Computed values

crystal  space group  method  result
Ba3Ce2PaP6  C2/m, #12  r2SCAN+rVV10  mean Bader basin volume (Ba) 27.8 Å³; mean Bader basin volume (Ce) 21.0 Å³; mean Bader basin volume (Pa) 21.0 Å³; mean Bader basin volume (P) 33.1 Å³
C11H10Cl2N2NiO  P-1, #2  r2SCAN+rVV10  mean Bader basin volume (N) 12.8 Å³; mean Bader basin volume (H) 6.1 Å³; mean Bader basin volume (Ni) 11.2 Å³; mean Bader basin volume (C) 10.4 Å³; mean Bader basin volume (O) 14.8 Å³; mean Bader basin volume (Cl) 29.9 Å³
Y6C2ON2  C2/m, #12  r2SCAN  mean Bader basin volume (Y) 15.2 Å³; mean Bader basin volume (C) 19.7 Å³; mean Bader basin volume (O) 14.8 Å³; mean Bader basin volume (N) 17.2 Å³
BaCa2Au4  Immm  r2SCAN  mean Bader basin volume (Ba) 25.9 Å³; mean Bader basin volume (Ca) 14.7 Å³; mean Bader basin volume (Au) 32.8 Å³
PbSn2GeBr8  P2/m  r2SCAN+rVV10  mean Bader basin volume (Pb) 25.5 Å³; mean Bader basin volume (Sn) 23.4 Å³; mean Bader basin volume (Ge) 17.8 Å³; mean Bader basin volume (Br) 38.4 Å³
Sr2Ir12Si7  P-6, #174  r2SCAN  mean Bader basin volume (Sr) 15.2 Å³; mean Bader basin volume (Ir) 19.0 Å³; mean Bader basin volume (Si) 8.8 Å³
YNiZnGa2  I-4m2, #119  r2SCAN  mean Bader basin volume (Y) 16.1 Å³; mean Bader basin volume (Ni) 16.3 Å³; mean Bader basin volume (Zn) 15.6 Å³; mean Bader basin volume (Ga) 18.5 Å³
Y4NiGa12  Im-3m, #229  r2SCAN  mean Bader basin volume (Y) 15.3 Å³; mean Bader basin volume (Ni) 15.3 Å³; mean Bader basin volume (Ga) 19.4 Å³
C10H10F2S2  P-1, #2  r2SCAN+rVV10  mean Bader basin volume (C) 9.3 Å³; mean Bader basin volume (H) 6.3 Å³; mean Bader basin volume (S) 25.9 Å³; mean Bader basin volume (F) 14.9 Å³
Hf3NiPdAuAl3  P-6, #174  r2SCAN  mean Bader basin volume (Hf) 14.3 Å³; mean Bader basin volume (Ni) 25.3 Å³; mean Bader basin volume (Pd) 26.1 Å³; mean Bader basin volume (Au) 29.2 Å³; mean Bader basin volume (Al) 9.9 Å³
RbAuNpSe3  Cmcm, #63  r2SCAN+rVV10  mean Bader basin volume (Rb) 27.1 Å³; mean Bader basin volume (Au) 23.7 Å³; mean Bader basin volume (Np) 19.9 Å³; mean Bader basin volume (Se) 32.1 Å³
yttrium sesquichloride (Y2Cl3)  C2/m, #12  r2SCAN+rVV10  mean Bader basin volume (Y) 19.5 Å³; mean Bader basin volume (Cl) 28.2 Å³
MgAl2Si6O16  P1, #1  r2SCAN  mean Bader basin volume (Mg) 5.3 Å³; mean Bader basin volume (Al) 3.6 Å³; mean Bader basin volume (Si) 2.7 Å³; mean Bader basin volume (O) 18.5 Å³
Ca4Pt3Ag  R-3m, #166  r2SCAN  mean Bader basin volume (Ca) 13.0 Å³; mean Bader basin volume (Pt) 31.6 Å³; mean Bader basin volume (Ag) 26.6 Å³
Mn2Cu5Au5  C2/m, #12  r2SCAN  mean Bader basin volume (Mn) 10.9 Å³; mean Bader basin volume (Cu) 11.9 Å³; mean Bader basin volume (Au) 19.0 Å³
GdMgZn2  Fm-3m  r2SCAN  mean Bader basin volume (Gd) 19.1 Å³; mean Bader basin volume (Mg) 6.9 Å³; mean Bader basin volume (Zn) 26.8 Å³